2H-tungsten diselenide, Vac_W-Vac_Se, 2H polytype, at the measured lattice, charge 0, atom: Se with 3 W at 2.45 to 2.56 Å, 3.2 Å from the defect by PBEsol ΔSCF on r2SCAN geometries (remark: such values missed their lab check, which had only other elements) -> ΔE_B(Se 3d) relative to the perfect crystal 0.22 eV